Computed values

OH-terminated amorphous HfO₂ (6.7 OH nm⁻²), reaction ZnEt2 → ZnEt* + Et* (ZnEt2 = diethylzinc), cell footprint 1.19 nm²
functional: rev-vdW-DF2//r²SCAN+rVV10
remark: not checked against measurements; one patch of a glass that a learned potential made
annealed-surface reaction energy, separated reactants to adsorbed products: -0.30 eV

clean TiN(100), reaction [C4H9S]* + TiBr4 → Br* + [C4H9S]TiBr3 at a full inhibitor layer of butanethiol (bound by BuSH → C4H9S* + ½ H2; 5.6 per nm²), cell footprint 1.78 nm²
functional: rev-vdW-DF2//r²SCAN+rVV10
remark: not checked against measurements; other bonds change too; the reference layer relaxed to a lower form
ΔE_rxn (separated reactants → separated products): 1.61 eV

bare tungsten(110), reaction PC8H19O3* → C8H18 + PHO3* at a full inhibitor layer of octylphosphonic acid (bound by OctPO3H2 → PC8H18O3* + ½ H2; 5.4 per nm²), cell footprint 1.48 nm²
functional: r²SCAN+rVV10
remark: this method missed its lab check on layers' densities and losses; other bonds change too; the products may lie far above their lowest places
heat of reaction at the DFT energy level (ΔE), to adsorbed products: -0.42 eV

methylated a-SiO₂ slab modeling SiOCH, bearing 2.8 Si-CH₃ groups and 1.4 OH groups per nm², reaction O-[C3H9Si]* + NiCp2 → O-Ni(C5H5)* + [C3H9Si]C5H5 (NiCp2 = bis(cyclopentadienyl)nickel) at a full inhibitor layer of (dimethylamino)trimethylsilane (bound by SiMe3(NMe2) + H* → SiC3H9* + C2H7N; 0.7 per nm²), cell footprint 1.45 nm²
functional: r²SCAN+rVV10
remark: not checked against measurements; one patch of a glass that a learned potential made; the slab may have a lower form
ΔEr for forming the adsorbed products from the non-interacting reactants: 1.10 eV